r2SCAN on HSE06 geometries gives the S$_{O}$–Al$_{Hf}$ pair in monoclinic hafnium(IV) oxide (charge 0, spin 1/2, on the O site with 3 Hf at a mean 2.08 Å, about C1 symmetry, nucleus: Hf with 7 O at 2.04 to 2.27 Å, 3.53 Å from the atom with the most spin) (remark: this charge is never the stable one; the isotropic part lacks core polarization) an isotropic ¹⁷⁷Hf hyperfine coupling a of -9.47 MHz and an axial ¹⁷⁷Hf hyperfine coupling b (A∥ = a + 2b) of 0.42 MHz.